{"formula": "TaRhCo", "sg": "P63/mmc", "case": "+3% biaxial strain in the (0001) plane, other dimensions held", "xc": "PBEsol+SOC", "density of states within about 0.2 eV of the Fermi energy [states/eV per atom]": 1.003}
{"formula": "TiCoPtAl intermetallic", "sg": "F222", "xc": "HSE", "volume [Å³/atom]": 13.5}
{"formula": "TiAl3", "sg": "P-1", "xc": "GGA-PBEsol", "crystal density [g cm⁻³]": 3.435, "mean distance to the closest neighbouring atom [Å]": 2.696, "mean separation ⟨d⟩ between titanium and its 12 closest neighbors [Å]": 2.810, "observed": "TiAl3 (I4/mmm): density = 3.3 g/cm³"}
{"formula": "SrCO3", "sg": "Imm2", "xc": "DSH", "calculated minimum direct energy gap [eV]": 9.152}
{"formula": "radium gallium hydride RaGa2H6", "sg": "R3m", "xc": "N12", "calculated minimum direct energy gap [eV]": 2.706}
{"formula": "rubidium silver rhodium fluoride Rb2AgRhF6", "sg": "Fm-3m", "xc": "HSE", "volume [Å³/atom]": 16.9}
{"formula": "Ti4C2GeAl", "sg": "P-6m2", "xc": "BEEF-vdW", "volume [Å³/atom]": 13.7}
{"formula": "zinc-blende MgSe", "sg": "F-43m", "xc": "HSE", "remark": "without LO-TO splitting", "highest optical phonon frequency at Γ [cm⁻¹]": 272}
{"formula": "AgAuCu2Sn8", "sg": "I4/mmm", "xc": "HSE", "density of states within about 0.4 eV of the Fermi energy [states/eV per atom]": 0.386}
{"formula": "RhSn2", "sg": "I4/mcm", "case": "-1% biaxial strain in the (001) plane", "xc": "WC", "calculated electronic band gap [eV]": 0.00, "observed": "unstrained RhSn2 (C16, I4/mcm): band gap = 0 eV (a metal, no gap)"}
{"formula": "copper mercury indium selenide CuHg2InSe4", "sg": "Cm", "xc": "HISS", "electron band mass [m0]": 0.07}
{"formula": "manganese cobalt bismuth antimonide Mn4Co4BiSb3", "sg": "P-43m", "xc": "PET-OMat-S (machine-learned potential)", "B_0 [GPa]": 113}
{"formula": "Cu2ZnSnS4", "sg": "P-42m", "case": "-3.6% biaxial strain in the (001) plane, other dimensions held", "xc": "PET-OMAD-S (machine-learned potential)", "strain energy [meV per atom]": 28.45, "average of the two in-plane principal stresses (tension taken as positive) [GPa]": -7.116}
{"formula": "tin selenide SnSe2", "sg": "Pa-3", "xc": "HISS", "lowest Γ-point phonon frequency excluding acoustic modes (imaginary reported as negative) [cm⁻¹]": -68.89}
{"formula": "Hf5S3Se5Te2", "sg": "P3m1", "case": "+3% biaxial strain in the (0001) plane", "xc": "vdW-DF-C09", "density of states within about 0.4 eV of the Fermi energy [states/eV per atom]": 0.200}
{"formula": "LaY2NC2", "sg": "P-3m1", "case": "biaxially strained by +2% in the (0001) plane", "xc": "PET-OMAD-S (machine-learned potential)", "lowest Γ-point phonon frequency excluding acoustic modes (imaginary reported as negative) [cm⁻¹]": 84.66}